Calculated properties

| Formula | Symmetry | System | Functional | Result |
|---|---|---|---|---|
| MgNiO$_2$ | P3m1, no. 156 | - | GGA-PBE | lattice parameter a 3.008 Å; cell length c 14.50 Å; density ρ 5.042 g/cc; average nearest-neighbour interatomic distance 2.111 Å |
| ordered PbHf$_{0.5}$Ti$_{0.5}$O$_3$ | Pmm2, no. 25 | (001) biaxial strain, ε = -1% | GGA-PBEsol | ΔE vs. the undeformed cell 1.708 meV/atom; average in-plane stress (tensile positive) -1.953 GPa |
| ordered In$_{0.25}$Ga$_{0.75}$As$_{0.75}$Sb$_{0.25}$ | Cm, no. 8 | - | PBE+D3 | calculated bandgap 0.00 eV |
| Al$_3$Cu$_2$ | P$\bar{3}$m1, no. 164 | - | SevenNet-l3i5 (machine-learned potential) | heat of formation -0.18 eV/atom |